r²SCAN gives Nb4C3Si [P63/mmc] (remark: doubtful) a density of states N(E) averaged over approximately EF ± 0.4 eV of 0.385 states/eV per atom.

r²SCAN gives a sheet of GeTeSe a density of states N(E) averaged over approximately EF ± 0.4 eV of 0.351 states/eV per atom.

r²SCAN predicts that a neutral interstitial F atom in PbHCl [P6₃/mmc] (periodic cell with 24 atoms) has a density of states N(E) averaged over approximately EF ± 0.4 eV of 0.119 states/eV per atom.

GGA-PBEsol predicts that a substitutional Mg dopant in hexagonal close-packed Li (1 in every 48 substituted) has a density of states N(E) averaged over approximately EF ± 0.4 eV of 0.465 states/eV per atom.

LDA (VWN) predicts that a Ga-for-Cu substitution in CuO [P6₃mc] (25% Ga-doped) (remark: doubtful) has a density of states N(E) averaged over approximately EF ± 0.4 eV of 0.664 states/eV per atom.

SCAN gives a Pd-for-Co substitution in Heusler SnCo₂Ti [Fm-3m] (1 in every 16 substituted) a density of states N(E) averaged over approximately EF ± 0.4 eV of 0.191 states/eV per atom, a spin polarisation near the Fermi level of 81.41 %, a net spin magnetization integrated over the cell of 17 Bohr magnetons and a maximum local spin moment of 1.343 Bohr magnetons.

r²SCAN predicts that a Ni-for-Ir substitution in cubic Laves phase Ir₂Y (1 in every 16 substituted) has a density of states N(E) averaged over approximately EF ± 0.4 eV of 0.667 states/eV per atom.

GGA-PBEsol predicts that the neutral Th vacancy in ThGeSe [I4/mmm] (periodic cell with 30 atoms) (remark: doubtful) has a density of states N(E) averaged over approximately EF ± 0.4 eV of 0.373 states/eV per atom.

revPBE gives the neutral Nb vacancy (6-fold site) in Nb₂Ta₄CN₅ [Pm] (periodic cell with 24 atoms) a density of states N(E) averaged over approximately EF ± 0.4 eV of 0.275 states/eV per atom.

GGA-PBEsol predicts that an As-for-Si substitution (next to 3 C) in Si₃C [R3m] (1 in every 21 substituted) has a density of states N(E) averaged over approximately EF ± 0.4 eV of 0.170 states/eV per atom.

rev-vdW-DF2 predicts that ReMoS₃Se [Pm] has a density of states N(E) averaged over approximately EF ± 0.4 eV of 0.422 states/eV per atom.

optB88-vdW gives a F-for-H substitution in δ-TiH₂ (1 in every 16 substituted) a density of states N(E) averaged over approximately EF ± 0.4 eV of 0.544 states/eV per atom.

r²SCAN gives a sheet of Ta3NbS8 a density of states N(E) averaged over approximately EF ± 0.4 eV of 0.564 states/eV per atom and a Γ-point frequency of the computational cell's topmost phonon branch of 398.3 cm^-1.

GGA-PBEsol gives Al substituting for Si in α-ZrSi [Pnma] (under -1.6% of biaxial strain in the (001) plane, 25% Al) a density of states N(E) averaged over approximately EF ± 0.4 eV of 0.376 states/eV per atom.

GGA-PBEsol predicts that YAgGe [P31m] has a density of states N(E) averaged over approximately EF ± 0.4 eV of 0.186 states/eV per atom.

GGA-PBE predicts that a Cd-for-Al substitution (next to 6 Al, 2 Ir and 6 Pt) in Al₄NiPt₂Ir [Pmm2] (6.25% Cd-doped) has a density of states N(E) averaged over approximately EF ± 0.4 eV of 0.363 states/eV per atom.

r²SCAN gives a Ti-for-Y substitution in AlRu₃YSi [P-6m2] (1 in every 6 substituted) a density of states N(E) averaged over approximately EF ± 0.4 eV of 0.835 states/eV per atom.

LDA predicts that a B-for-N substitution (site 4 of 4) in ordered W₀.₅Mo₀.₅N [P3m1] (1 in every 16 substituted) has a density of states N(E) averaged over approximately EF ± 0.4 eV of 0.337 states/eV per atom.

GGA-PBE predicts that the neutral Zr vacancy in ordered Zr₀.₅Ti₀.₅N [R-3m] (periodic cell with 32 atoms) has a density of states N(E) averaged over approximately EF ± 0.4 eV of 0.321 states/eV per atom.

GFN1-xTB (tight binding) gives a Bi-for-Se substitution (site 4 of 4) in Mo₂WNbSe₈ [P-6m2] (1 in every 24 substituted) (remark: doubtful: it relaxed to a cell whose proportions differ from the given one's by over 8%) a density of states N(E) averaged over approximately EF ± 0.4 eV of 0.405 states/eV per atom.

GGA-PBE predicts that Pd₂Pt₄Si₃ [Amm2] has a density of states N(E) averaged over approximately EF ± 0.4 eV of 0.216 states/eV per atom.

GGA-PBEsol gives MgAgY [P31m] a density of states N(E) averaged over approximately EF ± 0.4 eV of 0.854 states/eV per atom.

LDA predicts that a Fe-for-Ni substitution in orthorhombic NiGe (12.5% Fe-doped) has a density of states N(E) averaged over approximately EF ± 0.4 eV of 0.371 states/eV per atom.

r²SCAN gives Ti substituting for Hf (site 1 of 2) in Hf4WC5 [R-3m] (1 in 12) a density of states N(E) averaged over approximately EF ± 0.4 eV of 0.173 states/eV per atom.

r²SCAN predicts that Be [P6₃/mmc] has a density of states N(E) averaged over approximately EF ± 0.4 eV of 0.063 states/eV per atom.

GGA-PBEsol predicts that a P-for-C substitution in TaTiC₂ [R-3m] (1 in every 14 substituted) has a density of states N(E) averaged over approximately EF ± 0.4 eV of 0.309 states/eV per atom.

PBE+D3(BJ) gives GaInNAs [P3m1] a density of states N(E) averaged over approximately EF ± 0.4 eV of 0.308 states/eV per atom.

GGA-PBEsol predicts that Hf substituting for Ti in TiB [Pnma] (12.5% Hf) has a density of states N(E) averaged over approximately EF ± 0.4 eV of 0.536 states/eV per atom.

GGA-PBEsol predicts that Ti4AlCN2 [P3m1] has a density of states N(E) averaged over approximately EF ± 0.4 eV of 0.349 states/eV per atom.

PBE+rVV10L gives the neutral O vacancy in Cu₃InO₂ [R-3m] (periodic cell with 24 atoms) (remark: doubtful: the average over energy may be far from the value at the Fermi level itself, and can even change the other way) a density of states N(E) averaged over approximately EF ± 0.4 eV of 0.119 states/eV per atom.

GGA-PBEsol gives the neutral S vacancy in Co₃S₄ [I4₁/amd] (periodic cell with 28 atoms) a density of states N(E) averaged over approximately EF ± 0.4 eV of 0.670 states/eV per atom, a spin polarisation near the Fermi level of -4.66 %, a net spin magnetization integrated over the cell of 1.846 Bohr magnetons and a maximum local spin moment of 1.216 Bohr magnetons.

GGA-PBEsol predicts that neutral antisite Sn on the Ge sublattice (site 5 of 5) in ordered Sn₀.₁₂₅Ge₀.₈₇₅ [Amm2] (periodic cell with 32 atoms) has a density of states N(E) averaged over approximately EF ± 0.4 eV of 0.064 states/eV per atom.